{"compound": "B11 TiAu", "space_group": "P4/nmm", "method": "PBEsol", "phonon-limited in-plane resistivity ρ_ab at 300 K [uOhm cm]": 12.46, "ρ_ph(300 K) along c [uOhm cm]": 29.75, "electron-phonon mass enhancement parameter λ": 0.229, "electronic mean free path at T = 300 K [nm]": 9.147}